First-principles data

Li2MnF4 in C2/m (ion: Li, by: vacancy, directions: 1) was studied in a learned potential (on structures that it relaxed and DFT didn't), where its activation energy for Li vacancy hopping (machine-learned force field) equals 0.14 eV.
Li2MgCr2O8 in P-3 (ion: Li, by: vacancy) was studied in the learned potential PET-MAD (on structures that it relaxed and DFT didn't), where its activation energy for Li vacancy hopping (machine-learned force field) equals 0.55 eV and its 3D percolation barrier for lithium vacancy hopping, computed with a machine-learning force field (MLFF) equals 1.52 eV.
Within the learned potential PET-OMat (on structures that it relaxed and DFT didn't), LiNiF3 in Pnma (ion: Li, by: vacancy) is found to have an activation energy for Li vacancy hopping (machine-learned force field) of 1.00 eV and a 3D percolation barrier for lithium vacancy hopping, computed with a machine-learning force field (MLFF) of 1.13 eV.
layered antiperovskite Li7O2Br3 in I4/mmm (ion: Li, by: vacancy) was studied in the learned potential PET-MAD (on structures that it relaxed and DFT didn't), where its activation energy for Li vacancy hopping (machine-learned force field) equals 0.31 eV and its 3D percolation barrier for lithium vacancy hopping, computed with a machine-learning force field (MLFF) equals 0.94 eV.